Computed values

According to PBEsol, Mo2AlRh [I4/mmm] has an average DOS within approximately ±0.2 eV of the Fermi level of 0.607 states/eV per atom, a mean Fermi velocity ⟨v_F⟩ of 5.356 10⁵ m/s, a Drude ħω_p (rms average over x, y and z) of 6.238 eV, a ħω_p,ab of 6.535 eV, a c-axis Drude plasma frequency of 5.597 eV and a ρ_0λ averaged over transport directions of 8.199 10⁻¹⁶ Ω m².
According to r2SCAN+D3(BJ), TiPt2Se4Te2 [P-3m1] (-2% uniaxial strain along [11-20]) has an average DOS within approximately ±0.2 eV of the Fermi level of 0.293 states/eV per atom, a spin polarization near the Fermi level of 59.64 %, a largest on-site spin moment of 0.257 μ_B, an energy relative to the unstrained structure of 3.065 meV/atom and a uniaxial stress (+ tensile, − compressive) of -2.152 GPa.
At the OFR2 level, Ga3N2As [P3m1] shows an average DOS within approximately ±0.2 eV of the Fermi level of 0.112 states/eV per atom.
According to optB88-vdW, NiAgGaAl [F-43m] has an average DOS within approximately ±0.2 eV of the Fermi level of 0.269 states/eV per atom and a mean Fermi velocity ⟨v_F⟩ of 9.742 10⁵ m/s.
According to LDA, Ti3Rh [Pm-3n] has an average DOS within approximately ±0.2 eV of the Fermi level of 1.444 states/eV per atom.
At the HISS level, VPd7 [I4/mmm] (+1% uniaxial strain along [110]) shows an average DOS within approximately ±0.2 eV of the Fermi level of 0.386 states/eV per atom, an energy relative to the unstrained structure of 0.943 meV/atom and a uniaxial stress (+ tensile, − compressive) of 1.901 GPa.
At the PBEsol+SOC level, PdFeOTe [P4/nmm] (-1.5% uniaxial strain along [110]) shows an average DOS within approximately ±0.2 eV of the Fermi level of 0.789 states/eV per atom, a largest on-site spin moment of 2.794 μ_B and a largest magnitude of the atomic orbital moment μ_L of 0.076 μ_B.
At the HSE06 level, FeB [P-6m2] shows an average DOS within approximately ±0.2 eV of the Fermi level of 0.269 states/eV per atom and a mean Fermi velocity ⟨v_F⟩ of 5.766 10⁵ m/s.
According to HISS, Hf2OS [P63/mmc] (on the lattice of Hf2CS) has an average DOS within approximately ±0.2 eV of the Fermi level of 0.609 states/eV per atom.
At the r2SCAN+SOC level, L12 PtNi3 (+1.5% biaxial strain in the (001) plane) shows an average DOS within approximately ±0.2 eV of the Fermi level of 1.278 states/eV per atom, a largest on-site spin moment of 0.848 μ_B and a largest magnitude of the atomic orbital moment μ_L of 0.103 μ_B.
According to mBEEF, In2SnBi2 [C2/m] (remark: doubtful) has an average DOS within approximately ±0.2 eV of the Fermi level of 0.349 states/eV per atom.
At the AM05 level, Ti3Pt2PdIn2Al [Amm2] (remark: doubtful: the average over energy may be far from the value at the Fermi level itself, and can even change the other way) shows an average DOS within approximately ±0.2 eV of the Fermi level of 0.659 states/eV per atom.
At the r2SCAN level, Mg2Y3In [P-3m1] shows an average DOS within approximately ±0.2 eV of the Fermi level of 0.814 states/eV per atom, a Drude ħω_p (rms average over x, y and z) of 2.796 eV, a ħω_p,ab of 2.821 eV, a c-axis Drude plasma frequency of 2.745 eV, a ρ_0λ averaged over transport directions of 22.07 10⁻¹⁶ Ω m² and a ρλ figure of merit for basal-plane transport of 22.43 10⁻¹⁶ Ω m².
According to HSE06, AlB2-type niobium diboride [P6/mmm] (-1.6% biaxial strain in the (10-10) plane) has an average DOS within approximately ±0.2 eV of the Fermi level of 0.272 states/eV per atom, a mean Fermi velocity ⟨v_F⟩ of 10.00 10⁵ m/s, an energy relative to the unstrained structure of 10.17 meV/atom and an average in-plane stress (σ_xx + σ_yy)/2 (tensile > 0) of -11.88 GPa.
According to LDA, RuLiZn2 [Fm-3m] has an average DOS within approximately ±0.2 eV of the Fermi level of 0.415 states/eV per atom.
At the r2SCAN level, Sc2AsSe [Pmmn] shows an average DOS within approximately ±0.2 eV of the Fermi level of 0.367 states/eV per atom, a G_VRH of 58.20 GPa, a Hill-averaged Young's modulus of 143.0 GPa, a Poisson's ratio (Voigt–Reuss–Hill average) of 0.228, a longitudinal wave velocity of the polycrystalline aggregate of 5.796 km/s and a polycrystalline shear wave velocity of 3.440 km/s.
According to vdW-DF2, Ti2Ge [I4/mcm] has an average DOS within approximately ±0.2 eV of the Fermi level of 0.621 states/eV per atom and a ΔE relative to P-62m of 77.37 meV/atom.
At the LDA level, TaPd [P4/nmm] shows an average DOS within approximately ±0.2 eV of the Fermi level of 0.568 states/eV per atom and a mean Fermi velocity ⟨v_F⟩ of 4.478 10⁵ m/s.
According to PBEsol, TiZrSn2Sb2 [P4mm] has an average DOS within approximately ±0.2 eV of the Fermi level of 0.479 states/eV per atom.
According to HISS, ZrVCSi [P-3m1] (on the lattice of TiVCSi) has an average DOS within approximately ±0.2 eV of the Fermi level of 0.276 states/eV per atom.
According to HSE06, Sc2Ru3Pt [R-3m] has an average DOS within approximately ±0.2 eV of the Fermi level of 0.401 states/eV per atom.
According to r2SCAN, PdCu2Ag [P4/mmm] (on the lattice of PdCu2In) (remark: doubtful) has an average DOS within approximately ±0.2 eV of the Fermi level of 0.282 states/eV per atom.
At the OFR2 level, trigonal BaSi2 [P-3m1] (+2.4% uniaxial strain along [0001]) shows an average DOS within approximately ±0.2 eV of the Fermi level of 0.271 states/eV per atom, a mean Fermi velocity ⟨v_F⟩ of 5.353 10⁵ m/s, an energy relative to the unstrained structure of 2.363 meV/atom and a uniaxial stress (+ tensile, − compressive) of 1.630 GPa.
At the LDA level, CoRuAg [I4mm] shows an average DOS within approximately ±0.2 eV of the Fermi level of 1.118 states/eV per atom, a mean Fermi velocity ⟨v_F⟩ of 2.827 10⁵ m/s and a largest on-site spin moment of 0.001 μ_B.
At the r2SCAN+SOC level, Hf5W [P4/mmm] shows an average DOS within approximately ±0.2 eV of the Fermi level of 1.416 states/eV per atom.
At the rev-vdW-DF2 level, MnCu8 [I4/mmm] (remark: not the ground state) shows an average DOS within approximately ±0.2 eV of the Fermi level of 0.455 states/eV per atom, a spin polarization near the Fermi level of -40.66 % and a largest on-site spin moment of 3.526 μ_B.
At the PBEsol level, Ti2GaC [R-3m] shows an average DOS within approximately ±0.2 eV of the Fermi level of 0.345 states/eV per atom, a mean Fermi velocity ⟨v_F⟩ of 4.283 10⁵ m/s, a G_VRH of 100.4 GPa, a Hill-averaged Young's modulus of 245.7 GPa, an elastic stiffness c11 of 321.7 GPa and an elastic stiffness c12 of 72.16 GPa.
At the rev-vdW-DF2 level, Pb4GeSn3 [Cmm2] shows an average DOS within approximately ±0.2 eV of the Fermi level of 0.213 states/eV per atom.
According to PBEsol, Ta3Ru2In3 [P-62m] has an average DOS within approximately ±0.2 eV of the Fermi level of 0.439 states/eV per atom, a G_VRH of 79.72 GPa, a Hill-averaged Young's modulus of 208.3 GPa, an elastic stiffness c11 of 273.2 GPa, an elastic stiffness c12 of 137.2 GPa and an elastic stiffness c13 of 119.8 GPa.
According to TM, Sr3ZnMg3Si2 [P-62m] (on the lattice of Sr3ZnAl3Si2) has an average DOS within approximately ±0.2 eV of the Fermi level of 0.717 states/eV per atom.
At the r2SCAN level, CaLa2PtN [P4/mmm] shows an average DOS within approximately ±0.2 eV of the Fermi level of 0.817 states/eV per atom.
At the mBEEF level, HfAgGa [P-6m2] (on the lattice of HfAgSi) shows an average DOS within approximately ±0.2 eV of the Fermi level of 0.451 states/eV per atom and a mean Fermi velocity ⟨v_F⟩ of 5.450 10⁵ m/s.